Computed values

compound  symmetry  system  method  remark  result
PbTiAs2O8  C2/m, monoclinic  (010) plane strained biaxially by +3%  HSE  -  theoretical band gap 4.23 eV
Ge2S3Te  -  nanosheet, isotropic in-plane strain of -0.8%  HSE  -  theoretical band gap 0.00 eV
NaLiZnTe2  I-4m2, tetragonal  -  GGA-PBEsol  doubtful: the cell is unstable against strain in DFT  elastic constant C11 61.07 GPa; elastic constant C12 6.55 GPa; elastic constant C13 11.11 GPa; elastic constant C33 54.61 GPa; elastic constant C44 -8.71 GPa
Pb2Cd2SnSe5  P-1, triclinic  ordered, space group P-1, 60% unlike pairs  MACE-MPA-0 (machine-learned potential)  -  bulk modulus 43 GPa
LaLuAl2O6  P4/mmm, tetragonal  pressurized to 12 GPa  vdW-DF2  doubtful  hole mass (harmonic mean over directions) 0.935 m_e
Hf4CoNi3Ge4  I-42m, tetragonal  (001) plane strained biaxially by +1%  PET-OMat-S (machine-learned potential)  -  energy relative to the unstrained cell 1.739 meV/atom; mean in-plane stress, positive in tension 1.709 GPa
BaCu2GaS4  I-42m, tetragonal  -  GGA-PBEsol  -  volume 20.6 Å³/atom
MgSc2Fe  P4/mmm  -  DFT-LDA  -  density of states within about 0.2 eV of the Fermi level 0.529 states/eV per atom; Poisson's ratio (Hill average) 0.303; longitudinal speed of sound in a polycrystal 5.545 km/s; transverse speed of sound in a polycrystal 2.949 km/s; elastic Debye temperature 373.9 K
Cd2SeTe  P3m1, trigonal  -  RPA@r2SCAN  -  formation energy -0.61 eV/atom
AgZn5  P4/mmm, tetragonal  -  PET-OMAD-S (machine-learned potential)  -  shear modulus (Hill average) 16.87 GPa; Young's modulus (Hill average) 47.94 GPa; elastic constant C11 123.6 GPa; elastic constant C12 89.54 GPa; elastic constant C13 91.81 GPa; elastic constant C33 114.4 GPa
Sc3SnO  Pm-3m, cubic  -  r2SCAN+SOC  -  density of states within about 0.2 eV of the Fermi level 0.951 states/eV per atom
indium selenoiodide  P3m1, trigonal  lattice fixed to that of InSeBr  TASK  -  hole mass (harmonic mean over directions) 0.696 m_e